First-principles data

Within vdW-DF2, Sn substituting for Sb (site 2 of 3) in In5As2Sb3 (Cm) (1 in 9) (remark: doubtful: it includes the strain energy of another functional's geometry) is found to have a substitutional energy of 0.76 eV. A neutral O interstitial in Sc4ZrCu (P4/mmm) (24-atom cell, from the pure elements) was studied in DFT-PBEsol, where its E_form equals -6.18 eV. The (0 0 1) face of aluminum silicide (Al₁₂Si) (Im-3) (3.8 Å thick film) was studied in hybrid DFT (HSE06) (remark: doubtful), where its density of states within about 0.2 eV of the Fermi energy equals 0.506 states/eV per atom. The Pt_Ir× defect in zirconium iridium platinum silicide (Zr₂IrPt₃Si₄) (P-4m2) (supercell size: 40 atoms, reference: pure elements) was studied in hybrid DFT (HSE06) (remark: doubtful: it includes the strain energy of another functional's geometry), where its E_form equals 0.54 eV. The (0 1 0) face of intermetallic Ca₂NiCuSn₄ (Amm2) (4.4 Å thick film) was studied in hybrid DFT (HSE06) (remark: doubtful: it includes the strain energy of another functional's geometry), where its surface energy γ equals 0.70 J m-2. The (110) surface of ScZrZn2 (P4/mmm) (11.5 Å film) was studied in hybrid DFT (HSE06), where its density of states within about 0.2 eV of the Fermi energy equals 0.539 states/eV per atom. Within r²SCAN+rVV10, P substituting for S (site 3 of 5) in Sn4PtS10 (P-3m1) (1 in 30) is found to have a total spin magnetic moment of the cell of 1 μ_B and a largest atomic spin magnetic moment of 0.445 μ_B. Within PET-OMat-S (machine-learned potential), the Baᵢ× defect in barium silicide (BaSi₂) (P6/mmm) (36-atom supercell, Ba-rich conditions) is found to have an E_form of 3.61 eV. A sheet of ZnIn2Se4 (P3m1) (1 layer) was studied in r²SCAN+D3(BJ) (remark: doubtful), where its WF equals 6.51 eV. Within DFT (LDA), the Hᵢ× defect in Al₄N₃P (Cmc2₁) (48 atoms/cell) is found to have a total spin magnetic moment of the cell of 0.998 μ_B and a largest atomic spin magnetic moment of 0.350 μ_B. Within HISS, the (001) surface of UPb2TeO8 (P21/c) (4.0 Å film) (remark: doubtful: it includes the strain energy of another functional's geometry) is found to have a surface energy γ of 0.64 J m-2. The (1 1 0) face of InAlAsSb (Pmn2₁) (11.2 Å thick film) was studied in DFT (LDA), where its calculated E_gap equals 0.99 eV. Within r²SCAN+D3(BJ)-ATM, the (1 0 0) face of TiSiO₄ (P-42₁m) (6.6 Å thick film) is found to have a surface energy γ of 1.13 J m-2. The (1 1 0) face of intermetallic MnCu₂Ga (Fm-3m) (6.2 Å thick film) was studied in DFT (r2SCAN), where its WF equals 4.65 eV. Within hybrid DFT (HSE06), the (1 0 1) face of intermetallic IrRh₂Al₃ (P4/mmm) (11.3 Å thick film) is found to have a density of states within about 0.2 eV of the Fermi energy of 0.176 states/eV per atom. The Va_Pd× defect (next to 10 Pd and 3 Si) in palladium silicide (Pd₅Si) (Cmcm) (36-atom supercell, Pd-rich conditions) was studied in mBEEF (remark: doubtful: it includes the strain energy of another functional's geometry), where its E_form equals 1.57 eV. Within MACE-MPA-0+D3(BJ) (machine-learned potential), In₃Si₃PTe₈ (C2/m) (distant dopant pair) is found to have an E_int of the pair (< 0 for attraction) of -0.004 eV. Within LDA (VWN), Ti3Cr3Si2 (R32) is found to have a calculated E_gap of 0.00 eV. The (1 0 0) face of Ag₄TeO₅ (I4/m) (12.4 Å thick film) was studied in GAM, where its WF equals 6.10 eV. A neutral Ga-on-Al antisite (site 3 of 4) in Ga3Al4P6As (R3m) (56-atom cell, from the pure elements) was studied in r²SCAN+rVV10, where its E_form equals 0.45 eV. barium copper phosphide (Ba₂Cu₆P₃) (P-62m) was studied in DFT-PBEsol, where its density of states within about 0.4 eV of the Fermi energy equals 0.267 states/eV per atom. The Bi_Sr defect in strontium copper oxide (Sr₂CuO₃) (Immm) (1 in every 10 substituted) was studied in DFT-PBEsol, where its substitutional energy equals 3.97 eV. Within hybrid DFT (HSE06), the Ag_Pd defect in intermetallic ZrRhPdAu (Pmmm) (1 in every 8 substituted) is found to have a density of states within about 0.4 eV of the Fermi energy of 0.378 states/eV per atom. Cs₂HfCl₄Br₂ (C2/m) was studied in HISS+SOC, where its calculated direct band gap equals 5.538 eV.